First-principles data

compound, space group, functional, result
Na₅CuO₂Se, "P4/mmm, #123", r2SCAN+rVV10, magnetic moment 0.0 μ_B/atom
intermetallic IrAu₃Zn₄, "R3, #146", r²SCAN, calculated density 14.06 g/cm³; E_hull (compound itself excluded from the hull) 43 meV atom⁻¹; cohesive energy of the solid 3.10 eV/atom; density of states at the Fermi level 0.36 per eV per atom